[r²SCAN+rVV10] CGT (CrGeTe₃) (R-3, rhombohedral): density = 5.95 g/cm³, energy above competing phases = -44 meV/atom, cohesive energy = 3.37 eV/atom [experiment: density = 6.091 g/cm³ (trigonal, 293 K, calculated from X-ray cell)]
[r²SCAN] TmBiO₃ (thulium bismuth oxide) (Ibca, orthorhombic): density = 9.10 g/cm³, energy above competing phases = 78 meV/atom
[r²SCAN+rVV10] B1 lithium fluoride: density = 2.75 g/cm³, cohesive energy = 4.46 eV/atom [experiment: density = 2650 kg/m³ (298 K), cohesive energy = 4.42 eV per atom (NaCl type)]
[r²SCAN+rVV10] Cd5Te4Se (P3m1): density = 5.74 g/cm³, energy above competing phases = 14 meV/atom, cohesive energy = 2.48 eV/atom
[r²SCAN] LaNi2Si2 (I4/mmm): density = 6.37 g/cm³, energy above competing phases = -9 meV/atom, cohesive energy = 5.29 eV/atom, states at Fermi level = 0.72 per eV per atom
[PBEsol] Sc₅Si₃ (scandium silicide) (P6₃/mcm, hexagonal): density = 3.36 g/cm³, energy above competing phases = -81 meV/atom, states at Fermi level = 0.67 per eV per atom [experiment: density = 3.299 g/cm³ (X-ray)]
[r²SCAN+U+rVV10] Mn₃PdO₈ (manganese palladium oxide) (R-3m, rhombohedral): density = 5.15 g/cm³, energy above competing phases = 81 meV/atom
[r²SCAN] Ta₂CN (P4/mmm, tetragonal): density = 14.84 g/cm³, energy above competing phases = 177 meV/atom, cohesive energy = 7.89 eV/atom, states at Fermi level = 0.36 per eV per atom
[r²SCAN+rVV10] zinc-blende BeS (F-43m): density = 2.38 g/cm³, energy above competing phases = -1237 meV/atom, cohesive energy = 4.72 eV/atom [experiment: density = 2.36 g/cm³ (ZnS type), cohesive energy = 200 kcal/mol (four-coordinate structure)]
[r²SCAN] dilithium acetylide (Li₂C₂) (Immm, orthorhombic): density = 1.35 g/cm³, energy above competing phases = 11 meV/atom, cohesive energy = 4.67 eV/atom [experiment: density = 1.3 g/cm³ (orthorhombic)]
[r²SCAN] BiCdO₃ (bismuth cadmium oxide) (R3, rhombohedral): density = 8.51 g/cm³, energy above competing phases = 22 meV/atom, cohesive energy = 3.53 eV/atom
[r²SCAN+U] Sr16LaSc7W8O48 (P-1): density = 6.43 g/cm³, energy above competing phases = 17 meV/atom
[HSE06] Pb7Ni8SiI8O48 (P1): density = 6.23 g/cm³, energy above competing phases = 43 meV/atom
[r²SCAN] CoSn intermetallic (P6₃/mmc, hexagonal): density = 8.53 g/cm³, cohesive energy = 3.91 eV/atom, states at Fermi level = 0.507 per eV per atom
[r²SCAN+rVV10] Y₄TaN₅ (yttrium tantalum nitride) (I4, tetragonal): density = 7.42 g/cm³, energy above competing phases = 61 meV/atom, cohesive energy = 6.82 eV/atom, states at Fermi level = 0.22 per eV per atom
[r²SCAN] rhombohedral perovskite potassium niobium oxide: density = 4.59 g/cm³, energy above competing phases = -65 meV/atom, cohesive energy = 5.94 eV/atom [experiment: KNbO3 (orthorhombic, Amm2): density = 4.617 g/cm³]